Computed values

unsupported (111) nanosheet comprising 10 cationic layers of orthorhombic Pca21-ZrO2, polar c axis, OH⁻ groups added to the positive face and H⁺ ions to the negative face, 1 of each per 46 Å² surface cell
functional: r2SCAN+rVV10
remark: not checked against measurements
ratio of mid-film to bulk polar displacement along the bulk polar direction: 103 %
magnitude of the in-plane cation–anion polar displacement at the film center: 0.237 Å
polar displacement of cations relative to anions at the film center, toward the positive surface: 0.181 Å

Cl2 adsorbed on fluorinated monoclinic HfO2(-111), with 18.3 F per nm², coverage 0.76 per nm², intact
functional: RPBE-D3//r2SCAN+rVV10
remark: not checked against measurements; the surface is metastable, as it has a lower form
energy of adsorption, negative when adsorption is favorable: -0.16 eV

gaseous PH2Et, name: ethylphosphine
functional: ωB97X-D3(BJ)
Hirshfeld atomic charge of P: 0.04 e
Hirshfeld charge on each terminal H atom bonded to the central P: -0.01 e
Hirshfeld partial charge on the ethyl (Et) ligand: -0.03 e

gas-phase reaction Ru(C2H5)Cp(CO) + SiF(OH)(OSiH3)2 → RuH(OSiF(OSiH3)2)(C2H5)Cp(CO), second reactant: a molecular model of a silanol beside a fluoride; surface modeled: silica
functional: PW6B95-D3(BJ)//ωB97X-D3(BJ)
remark: not checked against measurements; a species has a lower, rearranged form
reaction enthalpy ΔHr (298 K): 23.6 kJ mol⁻¹

a single Ir adatom on one layer of pseudomorphic Ir on Rh(111)
functional: r2SCAN+rVV10
remark: this method missed its lab check on metal adatoms; the program warned about an electronic state; the slab's magnetism may be an artefact; the added element's arrangement is assumed
Ead, free-atom reference (negative for exothermic adsorption): -5.436 eV

hydroxylated α-cristobalite SiO2(101) (single silanols, 4.9 OH/nm²), Cl atom (in Cl3Hf; bonded to Hf; accepting an H bond from O; one of 3 alike) of the adsorbed product of the step O-H* + HfCl4 → O-HfCl3* + HCl, surface coverage 0.61 nm⁻²
functional: HSE06 ΔSCF on r2SCAN+rVV10 geometries
remark: not checked against measurements; the product may have lower forms
Cl 2p3/2 CLS vs. Hf-bonded Cl in gas-phase HfCl4: -1.28 eV

CuAu-I ordered In0.5Ga0.5As, lithium hopping between interstitial positions, an ordered alloy, path: the lowest for long-range travel within one plane, charge +1
functional: HSE
remark: not checked against measurements
E_mig: 0.52 eV

Cp adsorbed on Ru/Si-terminated CsCl-type RuSi(110)
functional: r2SCAN+rVV10//rev-vdW-DF2
remark: the same calculation in rev-vdW-DF2 missed its lab check
energy of formation from CH4(g) and H2(g): 5.81 eV